An Al atom (bonded to 4 O at 1.80 to 2.18 Å and 1 S at 2.33 Å; bonded to the added S; 1.5 Å into the amorphous Al2O3 from the interface) at an O vacancy with added S (charge 0; 0.4 Å into the amorphous Al2O3 from the interface) in a stack of amorphous In₃GaZn₂O₈ capped with amorphous Al₂O₃ was studied in hybrid DFT (HSE06) (remark: one small model of the interface; includes a wider rearrangement of the stack), where its net charge on Al from ground-state IAO population analysis equals 1.22 e.